Simulation summary

scalar-relativistic Hartree-Fock run on an isolated pair of neutral Zr and Sb atoms, lowest electronic state found, spin-unrestricted (remark: unlike r2SCAN's) finished: net number of unpaired spins (0.4 Å apart) = 3, net number of unpaired spins (0.45 Å apart) = 3, net number of unpaired spins (1.2 Å apart) = 3, net number of unpaired spins (2 Å apart) = 3, net number of unpaired spins (2.2 Å apart) = 3, net number of unpaired spins (2.4 Å apart) = 3
ωB97M-V//ωB97X-D3(BJ) run on gaseous ScCl2(OH2), name: aquadichloroscandium (remark: not checked against measurements) finished: adiabatic ionization energy = 6.36 eV
HSE06 band edges on the r2SCAN+rVV10 line-up run on orthorhombic (Pca2_1) Hf0.5Zr0.5O2(111) ferroelectric capacitor with Ru(0001) electrodes at zero bias, 6 cation planes thick, ordered alloy, hcp Ru strained to fit the film, abrupt single-domain model, polarization counted from cubic fluorite, with 1 O added for each outermost cation at its top interface, polarized away from the top interface (remark: this method missed its lab check) finished: electron barrier (interface that the polarization points away from) = 3.08 eV, electron barrier (interface that the polarization points toward) = 2.48 eV, hole barrier (interface that the polarization points away from) = 2.61 eV, hole barrier (interface that the polarization points toward) = 3.21 eV
HSE06 ΔSCF on r2SCAN geometries run on amorphous In-Ga-Zn oxide (In:Ga:Zn = 3:1:1), O atom (of a hydroxyl; neighbours Ga at 1.88 Å (which has 4 O), In at 2.36 Å (5 O); H at 0.993 Å; 0.99 Å from the defect) at an O vacancy holding two H (charge +2; as one H on metal and a hydroxyl; the missing O was bonded to 3 In and 1 Ga; nearest metals Ga at 1.7 Å, In at 2.3 Å, In at 2.6 Å, In at 2.9 Å and In at 3.3 Å) (remark: a learned potential made the glass; without the cell's charged background, about 0.2 eV higher per unit of positive charge) finished: core-level O 1s binding-energy shift (relative to its element's mean in the defect-free film) = 1.45 eV
scalar-relativistic MP2 run on Mo–Sn pair (neutral atoms, isolated), head-on impact, CM-frame energies, lowest electronic state obtained (remark: not checked against measurements; less sure, as one determinant describes the pair poorly) finished: distance of closest approach (at 30 eV) = 1.509 Å
scalar-relativistic PBE0 run on Sc–Bi pair (neutral atoms, isolated), lowest state found, E(AB) − E(A) − E(B) (remark: not checked against measurements; lacks spin-orbit coupling, which matters here) finished: interaction energy (1.8 Å apart) = 8.291 eV, interaction energy (2 Å apart) = 2.401 eV, interaction energy (2.2 Å apart) = -0.366 eV, interaction energy (2.4 Å apart) = -1.401 eV
rev-vdW-DF2 run on parallel bilayer of CdI2-type ZnCl2 on H-MoTe2 in AbA AbC stacking, registry given bottom first, anions in caps, strained to a shared lattice constant a (remark: not checked against measurements) finished: electrostatic potential step (vacuum above minus below) = 76.1 mV
rev-vdW-DF2 run on In monomer on monolayer MoS2 (remark: the same calculation in r2SCAN+rVV10 missed its lab check on barriers; the program warned about an electronic state) finished: hopping diffusion barrier in the easiest direction = 0.067 eV
HSE06 run on wurtzite GaN with Li on 12.5% of the cation sites and Ta on 12.5% of the cation sites, stress-free, one quasi-random Ga36Li6Ta6N48 cell (remark: not checked against measurements) finished: static permittivity perpendicular to c (at fixed strain) = 11.26, static permittivity along c (at fixed strain) = 20.50
ωB97X-D3(BJ) run on gaseous SnCl3(NC4H8), name: trichloro(pyrrolidino)tin finished: zero-point energy = 3.373 eV
r2SCAN+rVV10 with HSE06 band edges run on alpha-arsenic telluride in C2/m, C at an interstitial site (remark: a charge may not be stable; a lower state may be missing; spin-orbit coupling matters here, and is left out; this method missed its lab check) finished: transition level above valence band (+4/+2) = 0.09 eV, transition level below conduction band (+4/+2) = 0.67 eV, transition level above valence band (+2/+1) = 0.29 eV, transition level below conduction band (+2/+1) = 0.47 eV
r2SCAN+rVV10 run on Si(001)-(2×1), bare except at the reaction site, reaction SiH2* → SiH* + H* (decomposition of an adsorbed fragment; the group's H moves to a surface Si atom that is two bonds from its site) bridging the two atoms of one dimer (Si and Ge), 2.36 nm² surface cell finished: zero-point correction to the activation barrier = -0.10 eV
harmonic transition-state theory on rev-vdW-DF2 run on the reaction Ta(NH)I5* + H* → Ta(NH)I4* + HI* on N-terminated ε-TaN(10-11) (remark: this method missed its lab check on barriers; a pose with a barely broken bond is lower; the barrier may be far too high, as the path may not begin at the reactant's lowest pose; probably too high; only an estimate, as no saddle converged) finished: log10 of the forward rate constant in s⁻¹ (200 °C, per site at unit coverages) = -8.1, log10 of the forward rate constant in s⁻¹ (300 °C, per site at unit coverages) = -4.0, log10 of the forward rate constant in s⁻¹ (400 °C, per site at unit coverages) = -1.1
ωB97M-V//ωB97X-D3(BJ) run on dissociative attachment of a free electron to MoF5Cl (gas phase, products MoF4Cl⁻ and F) (remark: not checked against measurements) finished: thermochemical threshold energy at 0 K = -0.50 eV
HSE06 ΔSCF on r2SCAN geometries run on amorphous Ga2O3, O atom (of a hydroxyl; neighbours Ga at 1.86 Å (which has 5 O), Ga at 1.95 Å (5 O); H at 0.970 Å; 0.97 Å from the defect) at interstitial H (charge +1; as a hydroxyl; nearest metals Ga at 2.3 Å, Ga at 2.3 Å, Ga at 2.8 Å, Ga at 2.8 Å and Ga at 3.2 Å) (remark: a learned potential made the glass; without the cell's charged background, about 0.2 eV higher per unit of positive charge) finished: core-level O 1s binding-energy shift (relative to its element's mean in the defect-free film) = 1.89 eV
HSE06 ΔSCF on r2SCAN+rVV10 geometries run on α-cristobalite SiO2(101) with 4.9 Si-H per nm², surface Si atom (bonded to 3 O, and to O of the adsorbate; 0.5 Å below the adsorbate-free surface's top heavy atom) beside reacted atomic O (turned into OH (with H from the slab, on Si)), areal coverage of 0.61 per square nanometer (remark: its lab check passed, but had no case like this; other products may be lower) finished: core-level Si 2p3/2 binding energy (from the vacuum level of the adsorbate-free surface, calibrated to one measured line) = 108.42 eV, core-level Si 2p3/2 binding-energy shift (relative to the substrate's own line) = 0.06 eV